First-principles data

Compound & Space group & System & Functional & Remark & Result & expt. \\
\hline
Lu2Si3N4O3 & P-421m & - & MACE-MPA-0 (machine-learned potential) & - & shear modulus (VRH average) 85.02 GPa; VRH Young's modulus 215.4 GPa; stiffness matrix element C11 279.1 GPa; stiffness matrix element C12 115.3 GPa; stiffness matrix element C13 70.16 GPa; stiffness matrix element C33 317.4 GPa & - \\
Li2CSe3 & P6_3/mcm & - & MACE-MPA-0 (machine-learned potential) & doubtful: it relaxed to a cell whose proportions differ from the given one's by over 8% & shear modulus (VRH average) 15.04 GPa; VRH Young's modulus 38.90 GPa; stiffness matrix element C11 60.34 GPa; stiffness matrix element C12 33.07 GPa; stiffness matrix element C13 13.51 GPa; stiffness matrix element C33 48.40 GPa & - \\
Pb2ZrTiO6 & P4mm & - & DFT (PBEsol) & - & shear modulus (VRH average) 45.49 GPa; VRH Young's modulus 120.4 GPa; stiffness matrix element C11 247.0 GPa; stiffness matrix element C12 81.13 GPa; stiffness matrix element C13 83.63 GPa & PbZr0.5Ti0.5O3 (alloy): shear modulus 30 GPa (ceramic, sample possibly porous) \\
Ga2AlNAs2 & Imm2 & - & PET-OMat-S (machine-learned potential) & - & shear modulus (VRH average) 49.20 GPa; VRH Young's modulus 123.4 GPa; Poisson's ratio (Voigt–Reuss–Hill average) 0.254; Vickers hardness (empirical model) 7.429 GPa; speed of sound (longitudinal, polycrystalline) 5.524 km s⁻¹; transverse sound velocity v_t of the polycrystalline aggregate 3.171 km s⁻¹ & - \\
cadmium indium aluminum oxide (CdInAlO4) & R3m & - & SevenNet-0+D3(BJ) (machine-learned potential) & - & shear modulus (VRH average) 31.62 GPa; VRH Young's modulus 88.77 GPa; stiffness matrix element C11 198.0 GPa; stiffness matrix element C12 117.2 GPa; stiffness matrix element C13 127.4 GPa; stiffness matrix element C33 263.0 GPa & - \\
potassium manganese chloride (K6MnCl8) & Fm-3m & - & PET-OMat-S (machine-learned potential) & - & shear modulus (VRH average) 8.82 GPa; VRH Young's modulus 22.37 GPa; stiffness matrix element C11 32.66 GPa; stiffness matrix element C12 7.78 GPa; stiffness matrix element C44 6.99 GPa; Poisson's ratio (Voigt–Reuss–Hill average) 0.268 & - \\
HfPtS2Te2 & Cm & - & PET-MAD-S 1.6 (machine-learned potential) & - & shear modulus (VRH average) 17.79 GPa; VRH Young's modulus 45.86 GPa & - \\
Fe3Pt2Pd3Ag4 & P2/m & - & PET-OMat-S (machine-learned potential) & not the ground state & shear modulus (VRH average) 48.78 GPa; VRH Young's modulus 131.0 GPa & - \\
Mg2SnSiN4 & Aem2 & - & PET-OMat-S+D3(BJ) (machine-learned potential) & - & shear modulus (VRH average) 75.67 GPa; VRH Young's modulus 193.1 GPa; highest Γ-point phonon frequency of the simulation cell 895.6 cm-1; ΔE relative to the I-4 configuration 38.60 meV per atom & - \\
Y2PCl2F & Pmmm & - & PET-MAD-S 1.6 (machine-learned potential) & - & shear modulus (VRH average) 33.49 GPa; VRH Young's modulus 85.26 GPa & - \\
tantalum niobium molybdenum carbide (Ta2NbMoC2) & P3m1 & - & PET-OMAD-S (machine-learned potential) & - & shear modulus (VRH average) 95.74 GPa; VRH Young's modulus 252.4 GPa; stiffness matrix element C11 417.2 GPa; stiffness matrix element C12 120.8 GPa; stiffness matrix element C13 151.5 GPa; stiffness matrix element C33 404.2 GPa & - \\
STiO4 & Cmmm & - & PET-MAD-S 1.6 (machine-learned potential) & - & shear modulus (VRH average) 82.53 GPa; VRH Young's modulus 213.5 GPa; Poisson's ratio (Voigt–Reuss–Hill average) 0.293; speed of sound (longitudinal, polycrystalline) 8.426 km s⁻¹; transverse sound velocity v_t of the polycrystalline aggregate 4.556 km s⁻¹; Debye characteristic temperature from elastic data 702.2 K & - \\
Ta2Mo4Co7 & R3m & - & MACE-MPA-0 (machine-learned potential) & - & shear modulus (VRH average) 88.86 GPa; VRH Young's modulus 234.9 GPa; stiffness matrix element C11 343.4 GPa; stiffness matrix element C12 159.1 GPa; stiffness matrix element C13 150.2 GPa; stiffness matrix element C33 373.1 GPa & - \\
Ti2MoN3 & P-3m1 & - & MACE-MPA-0 (machine-learned potential) & - & shear modulus (VRH average) 103.4 GPa; VRH Young's modulus 273.2 GPa; stiffness matrix element C11 414.7 GPa; stiffness matrix element C12 184.4 GPa; stiffness matrix element C13 211.5 GPa; stiffness matrix element C33 279.6 GPa & - \\
cerium iron ruthenium phosphide (CeFeRuP2) & I-4m2 & - & PET-OMat-S (machine-learned potential) & - & shear modulus (VRH average) 83.81 GPa; VRH Young's modulus 205.1 GPa; stiffness matrix element C11 287.3 GPa; stiffness matrix element C12 111.3 GPa; stiffness matrix element C13 82.86 GPa; stiffness matrix element C33 116.2 GPa & - \\
wurtzite copper(I) bromide & - & - & DFT (PBE) & - & shear modulus (VRH average) 11.75 GPa; VRH Young's modulus 32.28 GPa; stiffness matrix element C11 58.15 GPa; stiffness matrix element C12 36.00 GPa; stiffness matrix element C13 31.43 GPa & - \\
MgHgSeTe & Pmm2 & on the lattice of CdHgSeTe & DFT (PBE) & - & shear modulus (VRH average) 13.75 GPa; VRH Young's modulus 36.00 GPa; Poisson's ratio (Voigt–Reuss–Hill average) 0.309; speed of sound (longitudinal, polycrystalline) 3.046 km s⁻¹; transverse sound velocity v_t of the polycrystalline aggregate 1.601 km s⁻¹ & - \\
zinc germanium arsenide (ZnGeAs2) & P-4m2 & - & DFT-LDA & - & shear modulus (VRH average) 37.87 GPa; VRH Young's modulus 96.65 GPa; energy relative to the I-42d phase 28.52 meV per atom; Poisson's ratio (Voigt–Reuss–Hill average) 0.276; speed of sound (longitudinal, polycrystalline) 4.729 km s⁻¹; transverse sound velocity v_t of the polycrystalline aggregate 2.630 km s⁻¹ & ZnGeAs2 (I-42d): transverse speed of sound 2.73 km/s \\
barium metasilicate (BaSiO3) & Amm2 & - & DFT (PBE) & - & shear modulus (VRH average) 50.39 GPa; VRH Young's modulus 125.3 GPa; Poisson's ratio (Voigt–Reuss–Hill average) 0.244; speed of sound (longitudinal, polycrystalline) 5.406 km s⁻¹; transverse sound velocity v_t of the polycrystalline aggregate 3.147 km s⁻¹ & - \\
Al5NP3As & Cm & - & GFN1-xTB (tight binding) & - & shear modulus (VRH average) 35.85 GPa; VRH Young's modulus 92.04 GPa & - \\
CsCl-type LiAg & Pm-3m & - & MACE-MPA-0 (machine-learned potential) & - & shear modulus (VRH average) 15.35 GPa; VRH Young's modulus 40.78 GPa; stiffness matrix element C11 45.87 GPa; stiffness matrix element C12 36.44 GPa; stiffness matrix element C44 31.95 GPa; Poisson's ratio (Voigt–Reuss–Hill average) 0.328 & - \\
indium gallium selenide (InGa3Se4) & P3m1 & - & PET-MAD-S 1.6+D3(BJ) (machine-learned potential) & - & shear modulus (VRH average) 18.75 GPa; VRH Young's modulus 47.10 GPa; stiffness matrix element C11 90.11 GPa; stiffness matrix element C12 25.70 GPa; stiffness matrix element C13 11.26 GPa; stiffness matrix element C33 40.18 GPa & - \\
L12 NbCo3 & Pm-3m & - & MACE-MPA-0 (machine-learned potential) & - & shear modulus (VRH average) 107.3 GPa; VRH Young's modulus 279.4 GPa; stiffness matrix element C11 335.4 GPa; stiffness matrix element C12 185.3 GPa; stiffness matrix element C44 136.3 GPa; Poisson's ratio (Voigt–Reuss–Hill average) 0.302 & - \\
CoPt3Ge2Si2 & Pm & - & MACE-MPA-0 (machine-learned potential) & - & shear modulus (VRH average) 63.78 GPa; VRH Young's modulus 170.4 GPa; Poisson's ratio (Voigt–Reuss–Hill average) 0.336; speed of sound (longitudinal, polycrystalline) 4.705 km s⁻¹; transverse sound velocity v_t of the polycrystalline aggregate 2.340 km s⁻¹; Debye characteristic temperature from elastic data 316.5 K & - \\